{"compound": "ZrNbAg12Sb2", "space_group": "I4/mmm", "method": "GGA-PBEsol", "formation energy [eV/atom]": 0.2}
{"compound": "Cu2Sb2O2SSe", "space_group": "P4mm", "method": "HSE06+D3(BJ)", "remark": "doubtful: it includes the strain energy of another functional's geometry", "formation energy [eV/atom]": -0.7}
{"compound": "Ag2HgSnSe3Te", "space_group": "Cm", "method": "HSE", "formation energy [eV/atom]": -0.3}
{"compound": "Li2ScAlO4", "space_group": "R-3m", "method": "GGA-PBEsol", "formation energy [eV/atom]": -2.7}